Formula & Case & Functional & Remark & Result \\
\hline
OH-terminated amorphous SiO2 (4.1 OH nm⁻²) & C atom (in C5H13O2Si; bonded to 3 H and O; one of 2 alike) of the adsorbed product of the step O-H* + Si(nPr)(OMe)3 → O-Si(nPr)(OMe)2* + MeOH, coverage 0.69 per nm² & HSE06 ΔSCF on r²SCAN+rVV10 geometries & its lab check passed, but had no case like this; one small patch, and a learned potential made the glass; the surface is metastable, as it has a lower form; the product may have lower forms & BE(C 1s) relative to E_vac of the surface prior to adsorption (single-line experimental calibration) 292.56 eV \\
bare Ru(0001) & C atom (bonded to 3 H and N; one of 6 alike) of intact adsorbed HfCp(NMe2)3, coverage 0.99 per nm² & RPBE ΔSCF on r²SCAN+rVV10 geometries & its lab check passed, but had no case like this & Fermi-referenced C 1s XPS binding energy calibrated to a single measured peak 285.52 eV \\